Computed values

Q: What does PBE+D3(BJ) give for Hg3SeTe2 in P3m1?
A: The mean atomic volume is 33.3 Å^3/atom.

Task: estimate the MACE-MPA-0 (machine-learned potential) result for AgAl₅ in P2/m, #10.
Answer: mean atomic volume 16.6 Å^3/atom

Q: What does GGA-PBEsol give for TaNb₂N₃ in Amm2, #38?
A: The mean atomic volume is 10.6 Å^3/atom.

Q: What does GGA-PBEsol give for Cd₂Hg₂STe₃ in Pm, #6 (-1.2% equibiaxial strain in (100))?
A: The mean atomic volume is 31.8 Å^3/atom.

Task: estimate the PET-OMat-S (machine-learned potential) result for CsKHfF₆ in P3m1, #156 (+1.2% equibiaxial strain in (0001)).
Answer: mean atomic volume 19.5 Å^3/atom

Task: estimate the PET-OMAD-S (machine-learned potential) result for Sc₂AlGa₃N₆ in Cm, #8 (at a pressure of 3 GPa).
Answer: mean atomic volume 9.8 Å^3/atom

Q: What does PET-OMat-S (machine-learned potential) give for CdZn₃S₄ in P3m1, #156 (+1.2% uniaxial strain parallel to [1-100])?
A: The mean atomic volume is 21.7 Å^3/atom.

Q: What does PBE+D3(BJ) give for ZrPtSe₄ in P-3m1, #164 (-1% uniaxial strain parallel to [11-20])?
A: The mean atomic volume is 22.1 Å^3/atom.

Q: What does GGA-PBE give for IrCo3Si4 in R3?
A: The mean atomic volume is 11.6 Å^3/atom.

Task: estimate the PET-MAD-S 1.6 (machine-learned potential) result for HfPt₃Si₄ in Pm, #6 (+1.6% uniaxial strain parallel to [100]).
Answer: mean atomic volume 16.1 Å^3/atom

Q: What does MACE-MPA-0 (machine-learned potential) give for PdNiSn₂ in Pmn2₁, #31?
A: The mean atomic volume is 18.6 Å^3/atom.

Task: estimate the GGA-PBEsol result for GaAl₂P₃ in I-4m2, #119.
Answer: mean atomic volume 20.4 Å^3/atom